crystal  space group  system  method  remark  result
cubic BaFeO3  Pm-3m  at 3 GPa  PBEsol+DMFT  -  largest lasting magnetic moment of any d shell in the paramagnetic regime 3.785 Bohr magnetons; max. instantaneous d moment 3.944 Bohr magnetons
tetragonal PbZnSe2  I-42d  -  M06  -  calculated min. direct gap 2.401 eV
SrCdAsI  R-3m  -  r2SCAN+D3(BJ)  -  wavenumber of the lowest-lying optical phonon at the Brillouin zone centre (negative if imaginary) 28.80 cm⁻¹
tetragonal SrCuPF  P4/nmm  -  r²SCAN  -  cell volume per atom 17.1 Å³/atom
orthorhombic YSc2GaN4  Pmmm  -  PBEsol  -  cell volume per atom 11.6 Å³/atom
tetragonal Ga4PAs2Sb  P-4m2  -  LDA  -  cell volume per atom 23.0 Å³/atom
MgY2SiO6  R-3  -  r2SCAN50+SOC  -  calculated bandgap energy 10.45 eV
monoclinic YAlTe2  Pm  -  r²SCAN  doubtful: this method may have relaxed the cell to another structure than the given one  cell volume per atom 26.9 Å³/atom
MoSi2-type Au2Al  -  ε_[110] = +0.8%, uniaxial  r²SCAN  -  D(E) averaged from about 0.2 eV below to about 0.2 eV above EF 0.228 states/eV per atom; average Fermi velocity 12.20 10⁵ m/s; strain energy per atom 0.366 meV per atom; applied uniaxial stress (σ > 0 for tension) 0.840 GPa
orthorhombic MnCu2Al3  Cmmm  -  HISS  doubtful: it relaxed to a cell whose proportions differ from the given one's by over 8%  cell volume per atom 14.1 Å³/atom
C40 TaGe2  -  -  PBEsol+SOC  -  D(E) averaged from about 0.2 eV below to about 0.2 eV above EF 0.370 states/eV per atom
tetragonal CsLi2F3  I4/mmm  -  HSE06  -  calculated bandgap energy 9.35 eV